Calculated properties

r2SCAN+rVV10 predicts that the surface obtained by adsorbing 12.0 HF per nm² on bare a-InGaZnO4 (1.16 nm² cell) (remark: a rebuilt layer, which a real surface needn't reach; from a provisional projection; one patch of a glass that a learned potential made) has a mean ICOHP of the intact back bonds to Ga, In, Zn before the modification (surface O bonded to 1 H of the added atoms) of -4.61 eV and a mean ICOHP of the intact back bonds to Ga, In, Zn after the modification (surface O bonded to 1 H of the added atoms) of -3.47 eV.